First-principles data

formula & space group & theory & result \\
\hline
CsNa3U4Mo2O20 & P-1 & HSE06 hybrid DFT & theoretical least direct gap 3.68 eV \\
K2Pd4In3 & P-3m1 & r2SCAN+rVV10 & formation energy -0.38 eV/atom \\